DFT results

[PET-OMAD-S (machine-learned potential)] Bi1 Ir1 Ti1 (space group F-43m): volume = 20.2 Å³ per atom
[HSE06 hybrid DFT] Ag8 Au2 In1 Sb1 (space group C2/m) (remark: doubtful): density of states within about 0.4 eV of the Fermi level = 0.213 states/eV per atom, energy of mixing from AuAg4In and AuAg4Sb in the Cmmm structure = -0.481 meV/atom
[HSE06 hybrid DFT] C2 Nb2 Ti1 (space group Immm): volume = 12.7 Å³ per atom
[r2SCAN meta-GGA] CsVTe3 (space group C2221), on the lattice of CsVSe3 (remark: without LO-TO splitting): highest zone-center phonon frequency = 330 cm⁻¹
[DFT (PBEsol)] Mg2SnGeAs3P (space group P1): formation energy = -0.26 eV per atom
[PET-OMAD-S (machine-learned potential)] CuInGa4Te8 (space group P-42m): formation energy = -0.26 eV per atom
[DFT-LDA] Ga1 In1 Na2 S4 (space group I-42m): lowest optical phonon at the zone centre (negative if imaginary) = 69.92 cm⁻¹, mean electronic relative permittivity = 4.733, long-wavelength refractive index (mean over directions) = 2.176
[DFT (PBEsol)] K1 Na2 O1 P1 S3 (space group Cm): static dielectric constant = 7.8
[DFT (PBEsol)] Ba1 H1 Mg1 P1 (space group P3m1): theoretical band gap = 1.57 eV
[DFT-LDA] Ga1 I4 Mo1 O1 (space group C2): largest spin moment on one atom = 0.697 μB
[DFT-LDA] Hf3Te2 (space group I4/mmm), +3% uniaxial strain along [100]: volume = 23.4 Å³ per atom
[DFT (PBEsol)] Co2 Fe3 Ni1 (space group Cmmm): net magnetic moment = 2.02 μB per atom
[DFT-LDA] Ta2V2WMo (space group P4mm): formation energy = -0.07 eV per atom
[r2SCAN meta-GGA] As3 B6 P1 Sb2 (space group P3m1): volume = 14.8 Å³ per atom
[r²SCAN50+SOC] Al1 Ga1 Mg3 O6 (space group R3m): theoretical band gap = 8.20 eV
[GFN1-xTB (tight binding)] Be4 Cd1 Te5 (space group I-4m2): shear modulus (Hill average) = 40.73 GPa, Young's modulus (Hill average) = 103.6 GPa, elastic constant C11 = 144.2 GPa, elastic constant C12 = 27.43 GPa, elastic constant C13 = 54.57 GPa, elastic constant C33 = 118.5 GPa
[DFT-LDA] Au1 Cs2 Na1 O1 (space group P4/mmm): volume = 28.9 Å³ per atom
[r2SCAN meta-GGA] Ge2 N2 O1 (space group I4/mmm): theoretical band gap = 0.00 eV
[rSCAN] Cs1 Rb1 S4 Sc2 (space group P-6m2): theoretical band gap = 2.09 eV
[AM05] Hg4 Se5 Sn1 (space group I-4): theoretical smallest direct gap = 0.844 eV
[HSEsol] MnGa (space group P213): theoretical band gap = 0.00 eV
[HSE06 hybrid DFT] As1 S1 Ta1 (space group P2_1/c): theoretical band gap = 0.00 eV
[r2SCAN meta-GGA] Ga1 Ge1 In1 Te3 (space group P3m1): volume = 27.7 Å³ per atom
[DFT (PBEsol)] Au1 Ba2 P1 (space group R-3m): lowest optical phonon at the zone centre (negative if imaginary) = 57.20 cm⁻¹
[HSE06 hybrid DFT] MoNi2 (space group P6/mmm): theoretical band gap = 0.00 eV
[HSE06 hybrid DFT] CaCdOSe (space group P63mc): formation energy = -1.72 eV per atom
[r2SCAN meta-GGA] Al3 As3 Ga2 Sb2 (space group Cm): formation energy = -0.43 eV per atom
[HSE06 hybrid DFT] Ir1 Y1 Zn1 (space group Cmcm) (remark: doubtful: it includes the strain energy of another functional's geometry): formation energy = -0.76 eV per atom
[r2SCAN meta-GGA] Ca4 S1 Se3 (space group Cmmm), ε_biax = -3.6% in the (001) plane, all other strains zero: static dielectric constant = 10.0
[optB86b-vdW] Co1 Ir1 Nb1 (space group P6_3/mmc), pressure: 12 GPa: volume = 13.4 Å³ per atom
[PET-OMAD-S (machine-learned potential)] Bi1 Pt1 Te1 (space group Pmn2_1) (remark: without LO-TO splitting): highest zone-center phonon frequency = 160 cm⁻¹
[DFT-LDA] Hf2 Zn1 (space group I4/mmm): density of states within about 0.2 eV of the Fermi level = 0.812 states/eV per atom, mean Fermi velocity = 3.811 10⁵ m/s